## AuPdZr₂ (P4/mmm, No. 123)
r2SCAN results
number of 4d electrons per zirconium atom in filled states: 3.1
occupied Zr 4d band center relative to the Fermi level: -2.04 eV
number of 4d electrons per palladium atom in filled states: 9.2
occupied Pd 4d band center relative to the Fermi level: -3.41 eV
number of 5d electrons per gold atom in filled states: 9.5
occupied Au 5d band center relative to the Fermi level: -5.38 eV

## C₂₀H₂₄BrNO₃ (P1, No. 1)
r2SCAN+rVV10 results
number of 2p electrons per nitrogen atom in filled states: 3.7
occupied N 2p band centre relative to the VBM: -3.56 eV
number of 4p electrons per bromine atom in filled states: 5.0
occupied Br 4p band centre relative to the VBM: -2.24 eV

## PuCsBr₆ (R-3m, No. 166)
r2SCAN+U results
formation energy per atom: -1.47 eV atom⁻¹

## IrRu₃Sc₂ (P6₃/mmc, No. 194)
r2SCAN results
absorption cross section per unit volume of a small sphere in water from 400 to 700 nm: 9.8 μm²/μm³
absorption cross section per unit volume of a small sphere in water from 700 to 1350 nm: 2.9 μm²/μm³

## BaAu2SnSi (P4/nmm)
r2SCAN results
average Ba Bader charge: 1.31 e
average Au Bader charge: -0.93 e
average Sn Bader charge: 0.17 e
average Si Bader charge: 0.37 e

## La₂PbF₈ (C2/m, No. 12)
r2SCAN results
number of 4f electrons per lanthanum atom in filled states: 0.2
occupied La 4f band centre relative to the VBM: -2.36 eV
number of 2p electrons per fluorine atom in filled states: 5.5
occupied F 2p band centre relative to the VBM: -2.33 eV

## ScTlGeBr₆ (P312, No. 149)
r2SCAN+rVV10 results
shortest Sc–Br distance: 2.65 angstrom
shortest Ge–Br distance: 2.78 angstrom
shortest Tl–Br distance: 3.24 angstrom

## In₂Pd₈As (Immm, No. 71)
r2SCAN results
mean Bader basin volume V_Bader of Pd: 16.9 Å³
mean Bader basin volume V_Bader of In: 14.9 Å³
mean Bader basin volume V_Bader of As: 14.0 Å³